Calculated properties

N4 Sn3 [P31c] by GGA-PBEsol → polycrystalline shear modulus in the Voigt-Reuss-Hill approximation 44.09 GPa, Hill-averaged Young's modulus 117.7 GPa, elastic stiffness c11 179.3 GPa, elastic stiffness c12 90.89 GPa, elastic stiffness c13 85.21 GPa; vs experiment: N4 Sn3 (γ, spinel, Fd-3m): shear modulus = 64 GPa (nanoindentation)
In3 P1 Sb2 [Imm2] by PET-OMat-S (machine-learned potential) → polycrystalline shear modulus in the Voigt-Reuss-Hill approximation 22.13 GPa, Hill-averaged Young's modulus 56.76 GPa, ν (Hill average) 0.282, empirical-model Hv 3.342 GPa, vL (polycrystal) 3.741 km s⁻¹, isotropic aggregate VS 2.060 km s⁻¹
Al1 As5 Ga5 P1 [P3m1] by MACE-MPA-0 (machine-learned potential) → polycrystalline shear modulus in the Voigt-Reuss-Hill approximation 34.67 GPa, Hill-averaged Young's modulus 89.79 GPa, elastic stiffness c11 120.7 GPa, elastic stiffness c12 54.41 GPa, elastic stiffness c13 38.45 GPa, elastic stiffness c33 153.8 GPa
ordered AlAs₀.₅Sb₀.₅ [R3m] by PET-OMat-S (machine-learned potential) → polycrystalline shear modulus in the Voigt-Reuss-Hill approximation 32.46 GPa, Hill-averaged Young's modulus 81.82 GPa, elastic stiffness c11 104.7 GPa, elastic stiffness c12 34.60 GPa, elastic stiffness c13 29.56 GPa, elastic stiffness c33 115.1 GPa
Co6 Fe1 Mn1 [P4/mmm] by PET-OMat-S (machine-learned potential) → polycrystalline shear modulus in the Voigt-Reuss-Hill approximation 82.60 GPa, Hill-averaged Young's modulus 190.9 GPa, elastic stiffness c11 145.8 GPa, elastic stiffness c12 62.05 GPa, elastic stiffness c13 64.35 GPa, elastic stiffness c33 159.4 GPa
Mo1 Si6 W2 [C2/m] by PET-OMat-S (machine-learned potential) → polycrystalline shear modulus in the Voigt-Reuss-Hill approximation 160.5 GPa, Hill-averaged Young's modulus 384.2 GPa
rock-salt InN by GFN1-xTB (tight binding) → polycrystalline shear modulus in the Voigt-Reuss-Hill approximation 73.60 GPa, Hill-averaged Young's modulus 185.1 GPa, ΔE relative to the WZ phase 126.1 meV/atom, ν (Hill average) 0.257, vL (polycrystal) 5.493 km s⁻¹, isotropic aggregate VS 3.140 km s⁻¹
Ba1 O6 Pb1 Sn2 [P4/mmm] by GGA-PBEsol → polycrystalline shear modulus in the Voigt-Reuss-Hill approximation 89.89 GPa, Hill-averaged Young's modulus 226.2 GPa, elastic stiffness c11 282.3 GPa, elastic stiffness c12 94.77 GPa, elastic stiffness c13 90.85 GPa
Cl3 H1 Rb4 [I4/mmm] by PET-OMat-S (machine-learned potential) → polycrystalline shear modulus in the Voigt-Reuss-Hill approximation 7.73 GPa, Hill-averaged Young's modulus 19.39 GPa, highest zone-center phonon frequency of the computed cell 508.4 cm⁻¹, total-energy difference E − E(ordered P4/mmm) 0.276 meV/atom, ν (Hill average) 0.253, vL (polycrystal) 3.004 km s⁻¹
Au1 Cu1 Sn8 [C222] by PET-OMat-S (machine-learned potential) → polycrystalline shear modulus in the Voigt-Reuss-Hill approximation 10.61 GPa, Hill-averaged Young's modulus 29.61 GPa
C1 Mo1 N4 Ti4 [R3m] by PET-OMat-S (machine-learned potential) → polycrystalline shear modulus in the Voigt-Reuss-Hill approximation 145.2 GPa, Hill-averaged Young's modulus 370.1 GPa, elastic stiffness c11 470.5 GPa, elastic stiffness c12 165.9 GPa, elastic stiffness c13 185.2 GPa, elastic stiffness c33 440.7 GPa
O3 Sn1 Zn1 [C2/m] by MACE-MPA-0+D3(BJ) (machine-learned potential) → polycrystalline shear modulus in the Voigt-Reuss-Hill approximation 44.95 GPa, Hill-averaged Young's modulus 120.7 GPa
wurtzite CdTe [P63mc] by Stillinger-Weber (force field) → polycrystalline shear modulus in the Voigt-Reuss-Hill approximation 19.94 GPa, Hill-averaged Young's modulus 51.74 GPa, elastic stiffness c11 70.51 GPa, elastic stiffness c12 30.29 GPa, elastic stiffness c13 26.90 GPa, elastic stiffness c33 74.01 GPa; vs experiment: CdTe (F-43m): shear modulus = 13.9 GPa (polycrystal), Young's modulus = 38.4 GPa
MoSiC2 [R3m] by PET-MAD-S 1.6 (machine-learned potential) → polycrystalline shear modulus in the Voigt-Reuss-Hill approximation 107.7 GPa, Hill-averaged Young's modulus 276.6 GPa, elastic stiffness c11 383.7 GPa, elastic stiffness c12 128.5 GPa, elastic stiffness c13 115.9 GPa, elastic stiffness c33 429.7 GPa
cubic ScF₃ by r²SCAN → polycrystalline shear modulus in the Voigt-Reuss-Hill approximation 43.44 GPa, Hill-averaged Young's modulus 112.9 GPa, elastic stiffness c11 254.5 GPa, elastic stiffness c12 13.42 GPa, elastic stiffness c44 18.29 GPa
Cs2 Nb1 O6 Sb1 [P4/mmm] by GGA-PBE (remark: doubtful) → polycrystalline shear modulus in the Voigt-Reuss-Hill approximation 93.06 GPa, Hill-averaged Young's modulus 220.3 GPa, elastic stiffness c11 240.3 GPa, elastic stiffness c12 64.73 GPa, elastic stiffness c13 55.09 GPa, elastic stiffness c33 215.7 GPa